{"compound": "intermetallic Ag3AuIn8", "space_group": "P422, #89", "method": "DFT-HSE06", "highest zone-centre vibration of the computed cell [cm⁻¹]": 156.6, "energy of mixing from AgIn2 and AuIn2 in the I4/mcm structure [meV/atom]": -3.941}
{"compound": "intermetallic AgAu3In8", "space_group": "P422, #89", "method": "DFT-r2SCAN", "highest zone-centre vibration of the computed cell [cm⁻¹]": 151.8, "energy of mixing from AgIn2 and AuIn2 in the I4/mcm structure [meV/atom]": -4.923}
{"compound": "intermetallic MoW3Rh8", "space_group": "Cm, #8", "method": "SevenNet-0 (machine-learned potential)", "highest zone-centre vibration of the computed cell [cm⁻¹]": 209.8, "energy of mixing from MoRh2 and WRh2 in the Cmcm structure [meV/atom]": 1.746}
{"compound": "Te3SeO8", "space_group": "C2, #5", "method": "DFT-r2SCAN", "highest zone-centre vibration of the computed cell [cm⁻¹]": 815.2}
{"compound": "Al2AsP", "space_group": "P4/mmm, #123", "method": "DFT-PBEsol", "highest zone-centre vibration of the computed cell [cm⁻¹]": 281.8}
{"compound": "vanadium chromium carbide V2CrC2", "space_group": "Cmc2_1, #36", "method": "PET-OMat-S (machine-learned potential)", "highest zone-centre vibration of the computed cell [cm⁻¹]": 743.6, "energy of mixing from Cr3C2 and V3C2 in the Cmcm structure [meV/atom]": 18.91}
{"compound": "scandium indium nitride ScInN2", "space_group": "P3m1, #156", "method": "DFT-PBEsol", "highest zone-centre vibration of the computed cell [cm⁻¹]": 577.2}
{"compound": "Nb3Co", "space_group": "Pm-3n", "method": "DFT-PBEsol", "highest zone-centre vibration of the computed cell [cm⁻¹]": 321.9, "Poisson's ratio (Hill average)": 0.312, "longitudinal speed of sound in a polycrystal [km/s]": 6.066, "transverse speed of sound in a polycrystal [km/s]": 3.168, "elastic Debye temperature [K]": 420.8}